compound  symmetry  case  functional  remark  substitutional energy [eV]
intermetallic Ti5Pt3  P-4m2, #115  Co_Pt center (12-fold site), 1 in 12  r2SCAN+rVV10  -  1.97
intermetallic SrAg8Ga4  P-1, #2  In_Ag center (10-fold site), 1 in 16  LDA  doubtful: it includes the strain energy of another functional's geometry  0.25
RhCu2In  P4/mmm  Hg substituting for In, 1 in 8  r2SCAN  -  0.85
intermetallic Ni2AgIn  P-6m2, #187  Cu_Ag center (site 2 of 3), 1 in 9  r2SCAN  -  0.19
Nb3S (niobium sulfide)  C2, #5  Zr_Nb center (4-fold site), 1 in 24  vdW-DF-C09  doubtful: it includes the strain energy of another functional's geometry  -0.47
In6P4AsSb  P3m1, #156  Ge_As center, 1 in 4  mBEEF  doubtful: it includes the strain energy of another functional's geometry  1.06
BaSc2ZrO6 (barium scandium zirconium oxide)  Pmn21, #31  Pb_Ba center, 1 in 4  PBEsol  -  3.78
intermetallic IrPt4Pd3  C2/m, #12  Ag_Pd center (next to 4 Pd and 8 Pt), 1 in 12  r2SCAN  -  0.13
delafossite YCuO2  R-3m, #166  La_Y center, 1 in 7  r2SCAN  -  0.60
YCuTe2 (yttrium copper telluride)  P2/m, #10  Sb_Te center (next to 2 Cu), 1 in 16  SOGGA  -  1.11
WO3 (tungsten oxide)  P-421m, #113  Ir_W center, 1 in 8  HSE06  doubtful: it includes the strain energy of another functional's geometry  8.00
AlBP2  Pmn21  Zn substituting for Al, 1 in 8  r2SCAN+D4  -  0.84
Ga4SnSb2Te  I-42m, #121  I_Te center, 1 in 4  r2SCAN  doubtful  1.00
wurtzite-derived BeSiN2  -  Sn_Si center, 1 in 8  TM  doubtful: it includes the strain energy of another functional's geometry  4.27
intermetallic La2Ag3InAl4  P-4m2, #115  Au_Ag center (5-fold site), 1 in 12  PBEsol  -  -1.13
intermetallic FeAl6  Cmcm, #63  Ni_Al center (site 3 of 3), 1 in 24  LDA  doubtful: it includes the strain energy of another functional's geometry  -0.25